First-principles data

Task: estimate the r2SCAN+rVV10 result for an unsupported 5-cation-layer ZrO2 (111) slab cleaved from the monoclinic P21/c phase (each face with 4 O exchanged for NH per 49 Å²) (remark: the same calculation in HSE06 missed its lab check; sensitive to the arrangement of H; the k-mesh can miss a band edge).
Answer: ionisation energy (from the bulk band edge, mean of both faces) 5.60 eV

Task: estimate the one-shot HSE06 on r2SCAN+rVV10 orbitals and geometries result for an unsupported 3-cation-layer Hf0.5Zr0.5O2 (-111) slab cleaved from the monoclinic P21/c phase (layered order with Hf and Zr each on every other plane, no surface passivation) (remark: not checked against measurements; the k-mesh can miss a band edge).
Answer: ionisation energy (mean of both faces) 7.59 eV, electron affinity (mean of both faces) 2.22 eV and calculated band gap (counting any surface states) 5.37 eV

Task: estimate the r2SCAN+rVV10 result for a free-standing (100) film of 6 cation layers cut from antipolar orthorhombic (Pbca) HfO2 (indexed on a 10.0 × 5.2 × 5.0 Å cell, at -3% biaxial strain, bare) (remark: the same calculation in HSE06 missed its lab check; it may have no barrier to the lower form; only metastable; the k-mesh can miss a band edge).
Answer: ionisation energy (from the bulk band edge, mean of both faces) 8.26 eV